Within LAK on r2SCAN geometries, ZnO (P63mc) with As on 1.39% of the Zn sites (5.9×10²⁰ cm⁻³) (periodic array of neutral dopants, at the undoped r2SCAN lattice, site symmetry m, no spin-orbit coupling) (remark: the same calculation in HSE06 missed its lab check; another form is close in energy, and other methods may prefer it) is found to have a BM shift (undoped host, RBA, same electron density n) of 0.923 eV, a Drude effective mass of the dopant-free host with as many conduction electrons, modelled with rigid bands of 0.398 mₑ and an unscreened ħω_p (undoped host, rigid bands, same electron concentration) of 1.43 eV.
gaseous RuH2(CO)4 (name: tetracarbonyldihydridoruthenium) was studied in binary-encounter-Bethe (BEB) theory on G0W0 levels//ωB97X-D3(BJ) (remark: not checked against measurements), where its Maxwellian-averaged ionization rate coefficient at an electron temperature of 2 eV equals 3.7e-16 m³/s, its Maxwellian-averaged ionization rate coefficient at an electron temperature of 3 eV equals 3e-15 m³/s, its Maxwellian-averaged ionization rate coefficient at an electron temperature of 5 eV equals 2e-14 m³/s and its Maxwellian-averaged ionization rate coefficient at an electron temperature of 10 eV equals 1.1e-13 m³/s.